DFT results

decomposition of adsorbed Ta(NH)Cl2 to adsorbed Ta(NH)Cl and adsorbed Cl on the nitrogen-terminated (10-11) face of ε-TaN by rev-vdW-DF2 (remark: the barrier may be far too high, as the path may not begin at the reactant's lowest pose) => Ta-Cl bond length in the transition state (breaking bond) 3.11 Å, ν_imag of the transition state (magnitude, slab frozen) 83 1/cm, net QTAIM charge on the adsorbate in the transition state -0.33 e, zero-point energy correction to the forward activation energy -0.01 eV